crystal	space group	system	method	remark	total spin magnetic moment of the cell [μ_B]	maximum local spin moment [μ_B]
In3Ga3P4As2	Pmm2	neutral In vacancy (next to 4 P), 24-atom cell	r²SCAN	doubtful: the moment doesn't fit the electron count, so bands are partly filled on this k-mesh	2.417	0.356
ordered NaBr0.2I0.8	I4/mmm, No. 139	substitutional Se impurity at the I site (site 2 of 2), 1 in 12	r²SCAN+D4	-	1	0.702
In4Se3S	R3m	Pb substituting for In (site 1 of 4), 1 in 16	HSE06+D3(BJ)	doubtful	0.500	0.076
In2Ga4As3Sb3	P31m	Pb substituting for In, 1 in 6	r²SCAN+rVV10	doubtful	0.500	0.055
Cd4Zn4S3Se5	P3m1	Cu substituting for Zn (site 2 of 4), 1 in 12	r²SCAN+D4	doubtful: the moment doesn't fit the electron count, so bands are partly filled on this k-mesh	0.747	0.240
Y2Ni2O7	Fd-3m, No. 227	neutral O vacancy (next to 4 Y), 44-atom cell	r²SCAN	-	2	0.305
wurtzite MgSe	P63mc	P substituting for Se, 1 in 24	r²SCAN+rVV10	-	1	0.459
Ga3Al5P5As3	Cm, No. 8	substitutional Si impurity at the Al site (site 2 of 5), 10% Si	DD-RSH-CAM	doubtful	0.000	0.000
LaInF6	Fm-3m	neutral La interstitial, 32-atom cell	DFT-LDA	doubtful	0.005	0.000
Ba3Sc4O9	R-3m, No. 166	substitutional Mn impurity at the Sc site (site 2 of 2), 1 in 12	PBEsol+U	-	4	3.798
chalcopyrite AgInSe2	I-42d	Ir substituting for Ag, 1 in 8	vdW-DF-cx	doubtful: the moment doesn't fit the electron count, so bands are partly filled on this k-mesh	1.11	0.543
H2MnP2O7	C2/c, No. 15	substitutional As impurity at the P site, 1 in 8	r²SCAN+rVV10	-	20	4.373